First-principles data

Crystal	Space group	System	Functional	Remark	Result
WMoRh2	P4/mmm	-	HSE03	-	DOS within ~0.2 eV of E_F 0.391 states/eV per atom; ⟨v_F⟩ 8.763 10⁵ m/s
LaRu₂Ga₂	I4/mmm, No. 139	-	WC	-	DOS within ~0.2 eV of E_F 0.753 states/eV per atom
Au₇Ga	Fm-3m, No. 225	-	HSE06	-	DOS within ~0.2 eV of E_F 0.229 states/eV per atom
TaHfMo₂P₄	Amm2, No. 38	on the lattice of TaNbMo2P4	r2SCAN	-	DOS within ~0.2 eV of E_F 0.277 states/eV per atom
Nb₂W	I4/mmm, No. 139	-	r²SCAN+SOC	-	DOS within ~0.2 eV of E_F 0.962 states/eV per atom; ⟨v_F⟩ 5.212 10⁵ m/s
In₂Mg	I4/mcm, No. 140	-	HSEsol	-	DOS within ~0.2 eV of E_F 0.382 states/eV per atom
Mo₅W	P4/mmm, No. 123	-	HISS	doubtful	DOS within ~0.2 eV of E_F 0.399 states/eV per atom
CaNbP₂	R-3m, No. 166	-	PBEsol	-	DOS within ~0.2 eV of E_F 0.539 states/eV per atom; ⟨v_F⟩ 3.944 10⁵ m/s; arithmetic mean of the Voigt and Reuss shear moduli 62.19 GPa; isotropic Young's modulus in the Voigt–Reuss–Hill (VRH) scheme 155.3 GPa; C11 183.7 GPa; C12 45.88 GPa
Co₃N	P6₃22, No. 182	+1.5% uniaxial strain along [0001]	r2SCAN	-	DOS within ~0.2 eV of E_F 0.950 states/eV per atom; spin polarization near the Fermi level -71.53 %; maximum local spin moment 1.317 Bohr magnetons; E(ε) − E(0) 1.303 meV atom⁻¹; applied uniaxial stress (σ > 0 for tension) 2.810 GPa
Ta₂V₃W	R-3m, No. 166	-	OFR2	-	DOS within ~0.2 eV of E_F 0.582 states/eV per atom
Pt₂CuIn	Fm-3m, No. 225	-	LDA (VWN)	-	DOS within ~0.2 eV of E_F 0.454 states/eV per atom; ⟨v_F⟩ 7.234 10⁵ m/s
Cs₂NaZnF₆	Fm-3m, No. 225	at 4 GPa	vdW-DF-C09	doubtful: the average over energy may be far from the value at the Fermi level itself, and can even change the other way	DOS within ~0.2 eV of E_F 1.480 states/eV per atom